Simulation summary

When an O atom (bonded to 2 Ga and 2 Zn at 1.90 to 2.18 Å) in amorphous InGaZnO₄ with a low mass density of 5.53 g cm⁻³ (defect-free, quenched sample 2) is calculated with HSE06 on r²SCAN geometries (remark: such values missed their lab check; a learned potential made the glass), the C_Q (e²qQ/h) of ¹⁷O is -3.46 MHz.

When an O atom (bonded to 2 In and 1 Ga at 1.82 to 2.17 Å) (the higher in coupling of 2 such) in a-In–Ga–Zn–O with cation ratio In:Ga:Zn = 2:1:1 (defect-free, quenched sample 5) is calculated with r2SCAN (remark: such values missed their lab check; a learned potential made the glass), the C_Q (e²qQ/h) of ¹⁷O is 4.93 MHz and the η (EFG) is 0.48.

We ran HSE06 on r²SCAN geometries on an O atom (bonded to 4 In; 3.14 Å from the defect) at interstitial H (charge -1; as a hydroxyl; nearest metals In at 2.2 Å, In at 2.4 Å, In at 2.5 Å, In at 3.0 Å and In at 3.4 Å) in amorphous In2O3 (remark: such values missed their lab check; a learned potential made the glass; it may ionize in a larger cell; metals trap two of the electrons, and in HSE06 such forms are almost never as stable as charge +1) and found that its C_Q (e²qQ/h) of ¹⁷O is -3.39 MHz.

We ran r2SCAN on an O atom (bonded to 3 In and 1 Ga; 3.60 Å from the defect) at interstitial H (charge +1; as a hydroxyl; nearest metals In at 2.7 Å, In at 2.7 Å, Ga at 2.8 Å, In at 2.8 Å and In at 2.9 Å) in amorphous indium-gallium oxide (1:1 In:Ga) (remark: such values missed their lab check; a learned potential made the glass; includes a lasting rearrangement of the glass) and found that its C_Q (e²qQ/h) of ¹⁷O is 2.22 MHz and its η (EFG) is 0.61.